{"formula": "ordered In₀.₅Al₀.₅Ag₃", "sg": "P4/mmm, tetragonal", "xc": "TPSS", "DOS within ~0.4 eV of E_F [states/eV per atom]": 0.289}
{"formula": "RhIr₂Te₆", "sg": "C2/m, monoclinic", "case": "Bi substituting for Te (next to 3 Ir), 8.33% Bi", "xc": "r2SCAN", "DOS within ~0.4 eV of E_F [states/eV per atom]": 0.338}
{"formula": "Zr₈C₅N₃", "sg": "R3̄m, rhombohedral", "xc": "HSE06", "DOS within ~0.4 eV of E_F [states/eV per atom]": 0.194, "isotropic shear modulus μ (Hill approximation) [GPa]": 190.5, "E_Hill [GPa]": 456.6, "elastic stiffness coefficient c11 [GPa]": 506.3, "elastic stiffness coefficient c12 [GPa]": 125.0, "elastic stiffness coefficient c13 [GPa]": 127.8}
{"formula": "Nb2WReSe8", "sg": "Pmm2", "xc": "LDA", "DOS within ~0.4 eV of E_F [states/eV per atom]": 0.508, "maximum local spin moment [μ_B]": 0.001}
{"formula": "TaWMo₅", "sg": "I4mm, tetragonal", "case": "Hf substituting for Mo (site 1 of 5), 1 in 25", "xc": "HSE06", "DOS within ~0.4 eV of E_F [states/eV per atom]": 0.373}
{"formula": "C54-TiSi₂", "case": "Li substituting for Ti, 25% Li", "xc": "r2SCAN", "DOS within ~0.4 eV of E_F [states/eV per atom]": 0.352}
{"formula": "Hf2InN", "sg": "P63/mmc", "case": "neutral In interstitial, 32-atom cell", "xc": "r2SCAN+SOC", "DOS within ~0.4 eV of E_F [states/eV per atom]": 0.331}
{"formula": "Rh₂PtSn", "sg": "P4/mmm, tetragonal", "case": "neutral vacancy on the Sn sublattice, 32-atom cell", "xc": "r2SCAN", "DOS within ~0.4 eV of E_F [states/eV per atom]": 0.857}
{"formula": "TaW₃S₄Se₄", "sg": "Cm, monoclinic", "case": "Sb substituting for Se (site 4 of 4), 1 in 8", "xc": "optB86b-vdW", "DOS within ~0.4 eV of E_F [states/eV per atom]": 0.257}
{"formula": "Pt", "xc": "PBEsol+SOC", "DOS within ~0.4 eV of E_F [states/eV per atom]": 1.442}
{"formula": "Zr₄GeP₂", "sg": "P2₁/m, monoclinic", "case": "neutral vacancy on the Zr sublattice (next to 4 P), 28-atom cell", "xc": "HSE06", "DOS within ~0.4 eV of E_F [states/eV per atom]": 0.371}
{"formula": "Ta₃Ir", "sg": "Pm3̄n, cubic", "xc": "PBEsol", "DOS within ~0.4 eV of E_F [states/eV per atom]": 0.558}
{"formula": "In₂GeGa₂Te₅", "sg": "Cm, monoclinic", "case": "Pb substituting for Ga (site 2 of 2), 1 in 6", "xc": "HSE06", "DOS within ~0.4 eV of E_F [states/eV per atom]": 0.257}
{"formula": "YRuIn₃", "sg": "Pm3̄m, cubic", "xc": "SG4", "DOS within ~0.4 eV of E_F [states/eV per atom]": 0.454}
{"formula": "Hf₆TiN₇", "sg": "R3̄m, rhombohedral", "case": "Se substituting for N (site 1 of 4), 14.3% Se", "xc": "r2SCAN+SOC", "DOS within ~0.4 eV of E_F [states/eV per atom]": 0.376}
{"formula": "Nb₂MoReS₈", "sg": "Imm2, orthorhombic", "xc": "GFN1-xTB (tight binding)", "DOS within ~0.4 eV of E_F [states/eV per atom]": 0.652}
{"formula": "Ca₂Ni₄AlSi₃", "sg": "C222, orthorhombic", "xc": "r2SCAN", "DOS within ~0.4 eV of E_F [states/eV per atom]": 0.602}
{"formula": "PdAgCu4Sn2", "sg": "Pm", "case": "neutral Sn vacancy (site 2 of 2), 32-atom cell", "xc": "PBEsol", "DOS within ~0.4 eV of E_F [states/eV per atom]": 0.329}
{"formula": "L12 MnPt₃", "sg": "Pm3̄m, cubic", "case": "Zn substituting for Pt, 1 in 24", "xc": "r2SCAN", "DOS within ~0.4 eV of E_F [states/eV per atom]": 0.638, "spin polarization near the Fermi level [%]": 12.66, "maximum local spin moment [μ_B]": 4.126}
{"formula": "Y3Ir2Pd", "sg": "Cmmm", "case": "Co substituting for Ir, 12.5% Co", "xc": "MS1", "remark": "doubtful: the run may have ended in a false, metastable or unconverged electronic or spin state", "DOS within ~0.4 eV of E_F [states/eV per atom]": 0.487, "total magnetic moment per cell [μ_B]": 0.000, "maximum local spin moment [μ_B]": 0.000}
{"formula": "AgZnIn", "sg": "P3m1", "xc": "LDA", "remark": "doubtful", "DOS within ~0.4 eV of E_F [states/eV per atom]": 0.331}
{"formula": "La₈SiSb₅", "sg": "I4̄, tetragonal", "case": "neutral La self-interstitial, 28-atom cell", "xc": "HSE06", "DOS within ~0.4 eV of E_F [states/eV per atom]": 0.708}
{"formula": "Y₂Ir₃Rh", "sg": "R3̄m, rhombohedral", "xc": "HSE06", "DOS within ~0.4 eV of E_F [states/eV per atom]": 0.510}
{"formula": "Sc4AsTe4", "sg": "C2/m", "case": "neutral Te vacancy (4-fold site), 27-atom cell", "xc": "LDA", "DOS within ~0.4 eV of E_F [states/eV per atom]": 0.498}
{"formula": "Zr₆AlC₄", "sg": "P2₁/m, monoclinic", "case": "neutral vacancy on the Al sublattice, 44-atom cell", "xc": "HSE06", "DOS within ~0.4 eV of E_F [states/eV per atom]": 0.325}
{"formula": "SrAg₃Ga₉", "sg": "P1̄, triclinic", "case": "neutral vacancy on the Ga sublattice (10-fold site), 26-atom cell", "xc": "r2SCAN", "DOS within ~0.4 eV of E_F [states/eV per atom]": 0.308}
{"formula": "ordered SnSSe₀.₇₅Te₀.₂₅", "sg": "Pm, monoclinic", "case": "neutral interstitial Li, 24-atom cell", "xc": "rev-vdW-DF2", "DOS within ~0.4 eV of E_F [states/eV per atom]": 0.192}
{"formula": "Nb₃Si₂", "sg": "P4/mbm, tetragonal", "case": "Rh substituting for Si, 1 in 12", "xc": "PBEsol", "DOS within ~0.4 eV of E_F [states/eV per atom]": 0.524}
{"formula": "HfSnS₂Te₂", "sg": "P3̄m1, trigonal", "case": "neutral vacancy on the Te sublattice, 24-atom cell", "xc": "LDA", "DOS within ~0.4 eV of E_F [states/eV per atom]": 0.378}
{"formula": "Mg3Y4Ga", "sg": "P4/mmm", "xc": "optB86b-vdW", "DOS within ~0.4 eV of E_F [states/eV per atom]": 0.932}
{"formula": "Mg₃Pd₄Sb", "sg": "R3̄m, rhombohedral", "xc": "optB88-vdW", "DOS within ~0.4 eV of E_F [states/eV per atom]": 0.320}
{"formula": "LiCu₃AgZn₄", "sg": "Imm2, orthorhombic", "xc": "HSE03", "DOS within ~0.4 eV of E_F [states/eV per atom]": 0.238, "energy relative to the composition-weighted average of LiAg₄Zn₄ and LiCu₄Zn₄ in their I4/mmm forms [meV per atom]": 13.55}